First-principles data

MACE-MPA-0 (machine-learned potential) gives Al4AsP3 in P-43m, cubic (+1.5% biaxial strain in the (111) plane, other dimensions held) (remark: without LO-TO splitting) a highest optical phonon frequency at Γ of 388 1/cm. PET-OMAD-S (machine-learned potential) predicts that ZnSiN2 in P3m1, trigonal (+0.8% uniaxial strain along [1-100]) (remark: without LO-TO splitting) has a highest optical phonon frequency at Γ of 1004 1/cm.